First-principles data

ZrSe (P4/nmm) by r2SCAN => cell volume per atom 20.9 Å³/atom